Computed values

r2SCAN gives MgZrCoIn (F-43m) (on the lattice of MgZrIrIn) an elastic constant C44 of 53.46 GPa, a directionally averaged hole effective mass (harmonic mean) of 1.062 m0, an arithmetic mean of the Voigt and Reuss shear moduli of 39.69 GPa, a Young's modulus (Voigt–Reuss–Hill average) of 1.32 GPa and a Poisson's ratio (Hill) of -0.983.
r2SCAN+rVV10 predicts that BaSrScFeO6 (No. 216) (remark: not the ground state) has a magnetization M of 0.3 Bohr magnetons per atom.
r2SCAN+D3(BJ) gives CuSiO3 (Pmma) (remark: not the ground state; doubtful) a directionally averaged hole effective mass (harmonic mean) of 2.156 m0.
WC gives Sn4S6SeTe (No. 160) an electron effective mass m* of 0.41 m0.
PBEsol predicts that monoclinic wolframite-type CuWO4 (No. 13) (remark: not the ground state) has a bulk elastic modulus of 118 GPa. In the lab, CuWO4 (P-1) shows a bulk modulus of 139 GPa.
r2SCAN predicts that Hf3IrPdIn3 (No. 174) has a cell volume per atom of 20 Å³/atom.
SevenNet-0+D3(BJ) (machine-learned potential) gives Zn2CdTe3 (No. 36) an arithmetic mean of the Voigt and Reuss shear moduli of 12.05 GPa, a Young's modulus (Voigt–Reuss–Hill average) of 33.19 GPa, a Poisson's ratio (Hill) of 0.377, an aggregate compressional wave velocity V_P of 3.263 km s⁻¹, a speed of sound (shear waves, polycrystal) of 1.449 km s⁻¹ and a Θ_D (elastic) of 156.4 K.
SevenNet-0 (machine-learned potential) gives VGaF3 (Pm-3m) (+1% biaxial strain in the (001) plane) an elastic strain energy of 1.014 meV atom⁻¹ and an average in-plane stress (tensile positive) of 1.100 GPa.
PBEsol gives PtHg8 (No. 139) a density of electronic states g(E) within roughly 0.2 eV on either side of the Fermi level of 0.413 states/eV per atom.
optB86b-vdW gives CaLaY2Te4 (No. 65) a theoretical energy band gap of 0.0 eV.
LAK predicts that MoNi2Ag (P4/mmm) (on the lattice of MoNi2Zn) has a density of electronic states g(E) within roughly 0.2 eV on either side of the Fermi level of 0.592 states/eV per atom and a mean Fermi speed of 4.764 10⁵ m/s.
SevenNet-l3i5 (machine-learned potential) predicts that HgGaSbS (No. 160) has a lowest zone-center optical phonon frequency (negative if imaginary) of 32.16 cm-1.